First-principles data

[r2SCAN+rVV10] TiN(111) slab capped by a complete O plane in place of the next N plane, with one O–H bond per three capping O atoms, C atom (bonded to 3 H and In; one of 3 alike) of intact adsorbed InMe3, adsorbed at an areal density of 1.08/nm² (remark: an idealized termination): shortest bond length C-H = 1.09 Å, longest bond length C-H = 1.10 Å, bond length C-In = 2.19 Å, height above the adsorbate-free surface's top heavy atom = 2.8 Å
[RPBE ΔSCF on r2SCAN+rVV10 geometries] Ru(0001) with a quarter monolayer of atomic oxygen adsorbed at hcp hollows in a (2×2) arrangement, Cl atom (bonded to Ta; one of 2 alike) of intact adsorbed TaCl5, adsorbed at an areal density of 0.99/nm² (remark: not checked against measurements): core-level Cl 2p3/2 binding-energy shift (relative to Cl bonded to Ta in gaseous TaCl5, 2.27 Å from its heavy neighbour, after adding the adsorbate-free surface's work function) = -3.14 eV
[HISS] interstitial H near the interface of nitrided SiO2 on 4H-SiC(11-20), z = 5.5 Å into a-SiO2 (z = 0 at interface 1), nearest bonded atoms 1 O at q = +1 and 1 Si at q = -1 (remark: one site in one model; a metastable level in HSE06; its depth differs with its charge; the same calculation in HSE06 missed its lab check): transition level above valence band of 4H-SiC (+1/0) = 2.87 eV, transition level above valence band of 4H-SiC (0/-1) = 1.69 eV
[r2SCAN] Pca2₁ HfO2 with 3.12% Sr on cation sites, compensated by vacancies on 1.56% of O sites, film orientation (111), biaxial strain -1%, one Hf31SrO63 SQS, switching path: uniform, polar ↔ spacer layer swap (remark: the same calculation in r2SCAN+rVV10 missed its lab check; real films switch at far lower fields): intrinsic coercive field from the path's steepest slope (forward) = 14.2 MV/cm, intrinsic coercive field from the path's steepest slope (backward) = 12.2 MV/cm